First-principles data

compound	space group	measured	theory	result
CaNi4Zn	F-43m	-	DFT (r2SCAN)	interband ε$_2$ at 0.5 eV 75; interband ε$_2$ at 0.75 eV 55; interband ε$_2$ at 1 eV 52; interband ε$_2$ at 1.25 eV 42; interband ε$_2$ at 1.5 eV 33; interband ε$_2$ at 2 eV 19
PuO2	Fm-3m	density = 11.46 g/cm³ (fcc)	r²SCAN+U	energy above the ground-state hull 0.0 meV/atom; theoretical density 11.57 g cm⁻³
Nb3Co3N	Fd-3m	-	DFT (r2SCAN)	average atomic basin volume of niobium from Bader analysis 13.9 Å3; average atomic basin volume of cobalt from Bader analysis 12.8 Å3; average atomic basin volume of nitrogen from Bader analysis 9.7 Å3
Zr$_3$In	Pm$\bar{3}$m, no. 221	-	DFT (r2SCAN)	average atomic basin volume of zirconium from Bader analysis 20.2 Å3; average atomic basin volume of indium from Bader analysis 28.6 Å3